First-principles data

* Li2TaNbO6 in R-3: HSE06 calculated lowest direct band-gap energy E_dir 4.303 eV
* HfSSe, 2D form, uniaxial Δa/a0 = +3.2%, with a the shortest lattice vector: PBEsol (remark: doubtful) IP 5.67 eV
* Cd2Zn2S3Se in No. 156, under biaxial strain of +1.5% in the (0001) plane, other dimensions fixed: MACE-MPA-0 (machine-learned potential) lowest optical phonon frequency at Γ (imaginary shown as negative) 20.05 cm^-1
* InAg7O4 in No. 10: PBEsol mean Ag-site bond distance (CN = 2) 2.074 angstrom
* rutile titanium dioxide in No. 136, -1% uniaxial deformation along [001]: PBE energy relative to the unstrained structure 1.231 meV atom⁻¹, σ (uniaxial, tension positive) -3.833 GPa
* Ta4Nb2N3 in Cm, +1% biaxial strain in the (001) plane: PBEsol volume 13.3 Å3/atom
* TaWMo2Se8 in No. 25: optB88-vdW (remark: doubtful) average DOS within approximately ±0.4 eV of the Fermi level 0.272 states/eV per atom
* GaGeSiO6 in No. 3, under biaxial strain of +0.75% in the (010) plane: LDA a-axis lattice constant 5.279 angstrom, length of lattice vector b 5.861 angstrom, lattice parameter c 5.326 angstrom, ρ_calc 3.050 g cm⁻³, mean nearest-neighbour (NN) spacing 1.665 angstrom, shortest bond length from Si to its first coordination sphere 1.603 angstrom